amorphous B56Si44 oxynitride with 6% N / DFT-r2SCAN (remark: a learned potential made the glass) / low-frequency dielectric constant 3.87
amorphous Nb85La8Si7 oxide / r²SCAN with HSE06's shift (remark: a learned potential made the glass) / calculated Tauc band gap 4.13 eV
amorphous Ge59Zr22Bi19 oxide / r²SCAN+rVV10 (remark: a learned potential made the glass) / mass per unit volume 5.130 g/cc / elastic modulus (E) 62.6 GPa / average cation CN 4.83 / bond length (mean) 1.976 Å / E_form -2.10 eV per atom
glassy Al0.5Si0.5O1.75 / DFT-r2SCAN (remark: a learned potential made the glass) / E_form -2.982 eV per atom
amorphous Sn42In27Si25Zn6 oxide / r²SCAN with HSE06's shift (remark: a learned potential made the glass) / calculated Tauc band gap 2.82 eV / real part of the refractive index at 633 nm 1.915
amorphous Si50La34Al16 oxide / DFT-r2SCAN (remark: a learned potential made the glass) / low-frequency dielectric constant 10.5
glassy La0.46Al0.35Hf0.19OxNy (N/(N+O) = 0.4) / r²SCAN with HSE06's shift (remark: a learned potential made the glass) / calculated Tauc band gap 3.48 eV / real part of the refractive index at 633 nm 2.178
glassy Ge33Te67 / r²SCAN+rVV10 (remark: a learned potential made the glass) / mass per unit volume 5.430 g/cc / elastic modulus (E) 22.8 GPa / ⟨CN⟩ 2.72 / bond length (mean) 2.681 Å / E_form 0.0559 eV per atom
glassy Hf0.7Al0.3O1.85 / DFT-r2SCAN (remark: a learned potential made the glass) / low-frequency dielectric constant 16.8
glassy Si0.7Al0.3OxNy (N/(N+O) = 0.45) / r²SCAN+rVV10 (remark: a learned potential made the glass) / mass per unit volume 2.870 g/cc / elastic modulus (E) 164 GPa / average cation CN 4.06 / bond length (mean) 1.734 Å / E_form -2.09 eV per atom
glassy Ge46Si22Te32 / DFT-r2SCAN (remark: a learned potential made the glass) / low-frequency dielectric constant 19.6
amorphous Ta81Pb19 oxide / DFT-r2SCAN (remark: a learned potential made the glass) / low-frequency dielectric constant 20.7